{"formula": "dissociation of adsorbed H2O into adsorbed OH and H on CH2CHCH2-precovered Mo(110) (2.7 CH2CHCH2 per nm²)", "case": "1.12 nm² cell", "xc": "harmonic transition-state theory on rev-vdW-DF2", "remark": "this method missed its lab check on clean surfaces' barriers; any barrier to entering the layer is left out", "log₁₀ of the reaction probability per gas-surface collision at 300 °C, without blocking by the layer": -0.3}
{"formula": "reaction Rh(acac)(cod)* → Rh(CH3C(O)CHC(CH2)O)(cod)* + H* on Rh(111) precovered with 5.1 H per nm²", "case": "1.57 nm² cell, acac: acetylacetonate, cod: 1,5-cyclooctadiene", "xc": "harmonic transition-state theory on r2SCAN+rVV10//rev-vdW-DF2", "remark": "the same calculation in rev-vdW-DF2 missed its lab check on clean surfaces' barriers; any barrier to entering the layer is left out; the slab's lower magnetic state isn't used; may be too fast, as any rise to the separated fragments isn't counted", "log₁₀ of the reaction probability per gas-surface collision at 300 °C, without blocking by the layer": 0.0}
{"formula": "reaction Ru(PhEt)(chd)* → Ru(cyclo[C(CHCH3)CHCHCHCHCH])(chd)* + H* on Ru(0001) precovered with 5.0 H per nm²", "case": "1.59 nm² cell, PhEt: ethylbenzene, chd: 1,3-cyclohexadiene", "xc": "harmonic transition-state theory on rev-vdW-DF2", "remark": "this method missed its lab check on clean surfaces' barriers; the search may have missed a lower arrangement of the layer; any barrier to entering the layer is left out; may be too fast, as any rise to the separated fragments isn't counted", "log₁₀ of the reaction probability per gas-surface collision at 300 °C, without blocking by the layer": 0.0}